DFT results

rVV10 run on SbAt3 (space group #148), freestanding sheet, 1L nanosheet finished: cleavage energy = 0.32 J/m2
vdW-DF2 run on Co2NiAg (space group #123), Zn_Ni, substitution level 1/8 finished: density of states within about 0.4 eV of the Fermi level = 1.306 states/eV per atom, spin polarisation near the Fermi level = -73.26 %, largest spin moment on one atom = 1.689 μB